Simulation summary

Compound  Space group  Case  Theory  Remark  Result
a-Ga-Zn-O (cation ratio Ga:Zn = 1:1)  -  Zn atom (bonded to 4 O and 1 H; to 4 O without the defect; 2.20 Å from the defect) at interstitial H (charge -1; as H on metal; nearest metals Zn at 1.6 Å, Zn at 2.2 Å, Zn at 2.4 Å, Zn at 2.8 Å and Ga at 2.8 Å)  r2SCAN meta-GGA  not checked against measurements; a learned potential made the glass; usually not the lowest form at this charge; includes a lasting rearrangement of the glass; without the cell's charged background, about 0.2 eV higher per unit of positive charge; with the core hole its sign may differ  initial-state Zn 1s binding-energy shift (relative to its element's mean in the defect-free film) 0.25 eV; initial-state Zn 1s binding-energy shift (relative to the same atom without the defect) 0.00 eV
RhF6 adsorbed on Si-terminated MnP-structured RhSi(011) (b < a < c) precovered with 7.6 I nm⁻²  -  surface cell area 1.58 nm²  RPBE//rev-vdW-DF2  the same calculation in rev-vdW-DF2 missed its lab check on clean surfaces; the layer rearranges into a higher form than its reference, and a lower one may exist  adsorption energy (negative if bound) -2.50 eV
amorphous Ga-Zn oxide (Ga:Zn = 5:1)  -  Ga atom (with a share of the trapped electrons; neighbours O at 1.90, 1.90 and 1.96 Å; nearest metal Ga at 2.64 Å; 1.52 Å from the defect) at an O vacancy (charge 0; the missing O was bonded to 3 Ga; nearest metals Ga at 1.5 Å, Ga at 1.8 Å, Ga at 2.4 Å, Zn at 3.2 Å and Ga at 3.5 Å)  HSE06 ΔSCF on r2SCAN geometries  not checked against measurements; a learned potential made the glass  core-level Ga 2p binding-energy shift (relative to its element's mean in the defect-free film) -0.29 eV
bare InP(110)  -  F atom (in F5W; bonded to W; F-W 1.88 Å) of the adsorbed product of the step WF6 → WF5* + F*, coverage 0.68 per nm²  r2SCAN+rVV10  the product may have lower forms  height above the adsorbate-free surface's top heavy atom 3.0 Å
a-In-Zn-O (cation ratio In:Zn = 1:2)  -  In atom (bonded to 6 O; 3.60 Å from the defect) at an O vacancy holding one H (charge -1; as H on metal; the missing O was bonded to 4 Zn; nearest metals Zn at 1.6 Å, Zn at 1.6 Å, Zn at 1.8 Å, Zn at 2.1 Å and Zn at 3.3 Å)  r2SCAN meta-GGA  such values missed their lab check, which had only other elements; a learned potential made the glass; it may ionize in a larger cell; metals trap two of the electrons, and in HSE06 such forms are almost never as stable as charge +1  quadrupole coupling C_Q of ¹¹⁵In -267 MHz; field-gradient asymmetry η 0.76
amorphous 5:1:6 indium-gallium-zinc oxide  -  O atom (bonded to 1 In and 3 Zn; 3.59 Å from the defect) at interstitial H (charge +1; as a hydroxyl; nearest metals In at 2.4 Å, Zn at 2.5 Å, In at 2.6 Å, In at 2.7 Å and In at 3.0 Å)  HSE06 on r2SCAN geometries  such values missed their lab check; a learned potential made the glass  quadrupole coupling C_Q of ¹⁷O -2.71 MHz
hydroxylated monoclinic ZrO2(-111), with 4.5 bridging OH per nm²  -  surface Zr atom (bonded to 6 O, and to Cl of the adsorbate; 1.7 Å below the adsorbate-free surface's top heavy atom; one of 2 alike) beside intact adsorbed Si2Cl6, coverage 0.75 per nm²  PBEsol ΔSCF on r2SCAN+rVV10 geometries  its lab check passed, but had no case like this; partly dissociated, with a bond stretched by over 18%; its calibration, in a metal, may not carry over; a bond of the surface opens; less sure for a transition metal in a compound  core-level Zr 3d5/2 binding energy (from the vacuum level of the adsorbate-free surface, calibrated to one measured line) 185.93 eV
wurtzite ZnO  P63mc  In-vacancy pair (In_Zn–V_Zn), total magnetization (μB): 1 for q = 0, 0 for q = -1  r2SCAN + one-dimensional multiphonon theory with HSE06 coupling  near or past the s-wave limit, so it only shows fast capture; depends on where the coupling is taken; such values missed their lab check badly, and real capture can be far faster  direct multiphonon capture cross-section at 300 K (hole capture at charge -1) 2.2e-13 cm²